Computed values

Ta2MoSi2C5 (P3m1) by r²SCAN-L → near-Fermi-level density of states (DOS, window half-width ≈ 0.4 eV) 0.428 states/eV per atom
TaZn7 (Fm-3m), Hg_Zn (next to 12 Zn), site fraction 1/28 by r2SCAN → near-Fermi-level density of states (DOS, window half-width ≈ 0.4 eV) 0.302 states/eV per atom
Y2Cu3Si (Pmm2) by HSE06 → near-Fermi-level density of states (DOS, window half-width ≈ 0.4 eV) 0.451 states/eV per atom
La3Pd (Cmcm), V_La^× (14-fold site), 24-atom simulation cell by LDA → near-Fermi-level density of states (DOS, window half-width ≈ 0.4 eV) 1.394 states/eV per atom
Y2FeIr4P3 (P-4m2) by r²SCAN+rVV10 → near-Fermi-level density of states (DOS, window half-width ≈ 0.4 eV) 0.282 states/eV per atom, spin polarization near EF -0.16 %, largest single-site spin moment (m_max) 2.769 Bohr magnetons
BaCu2Si (R-3m), V_Cu^×, 32-atom simulation cell by r2SCAN → near-Fermi-level density of states (DOS, window half-width ≈ 0.4 eV) 0.407 states/eV per atom
Ti3WMo2B4 (Amm2) by r2SCAN → near-Fermi-level density of states (DOS, window half-width ≈ 0.4 eV) 0.348 states/eV per atom
BaZrP2 (R-3m), V_Zr^×, 28-atom simulation cell by rev-vdW-DF2 (remark: doubtful: the average over energy may be far from the value at the Fermi level itself, and can even change the other way) → near-Fermi-level density of states (DOS, window half-width ≈ 0.4 eV) 0.509 states/eV per atom
CdI2-type vanadium ditelluride, Sb_V, site fraction 1/9 by BEEF-vdW → near-Fermi-level density of states (DOS, window half-width ≈ 0.4 eV) 0.757 states/eV per atom, spin polarization near EF 49.60 %, net μ_spin per cell 11.21 Bohr magnetons, largest single-site spin moment (m_max) 1.570 Bohr magnetons
Y4BiTe3 (Cmmm) by LAK → near-Fermi-level density of states (DOS, window half-width ≈ 0.4 eV) 0.499 states/eV per atom
Ba2Ag4Zn3Ga (C222), Pt_Ag (site 1 of 3), site fraction 1/12 by LDA → near-Fermi-level density of states (DOS, window half-width ≈ 0.4 eV) 0.483 states/eV per atom
BaIrGa6 (P4/mmm) by rMS-RPBEl → near-Fermi-level density of states (DOS, window half-width ≈ 0.4 eV) 0.393 states/eV per atom
Ni5Sn (R32), Co substituting for Ni (next to 9 Ni and 3 Sn), 1 in 20 by HSE06 (remark: doubtful: the cells may be in different spin or electronic states, so their differences needn't come from the stated change) → near-Fermi-level density of states (DOS, window half-width ≈ 0.4 eV) 0.278 states/eV per atom, spin polarization near EF -24.69 %, net μ_spin per cell 14.41 Bohr magnetons, largest single-site spin moment (m_max) 1.731 Bohr magnetons
Sn3Ge7Si2 (Cm), As_Ge (site 3 of 7), site fraction 1/21 by optB88-vdW → near-Fermi-level density of states (DOS, window half-width ≈ 0.4 eV) 0.156 states/eV per atom
Ru4Ir (P-6m2), Co substituting for Ru (site 4 of 5), 12.5% Co by PBEsol → near-Fermi-level density of states (DOS, window half-width ≈ 0.4 eV) 0.896 states/eV per atom, spin polarization near EF -1.09 %, net μ_spin per cell 1.125 Bohr magnetons, largest single-site spin moment (m_max) 1.128 Bohr magnetons
Sc3Cu4Si2 (P-62m), Cu_Si^×, 27-atom simulation cell by r2SCAN → near-Fermi-level density of states (DOS, window half-width ≈ 0.4 eV) 0.564 states/eV per atom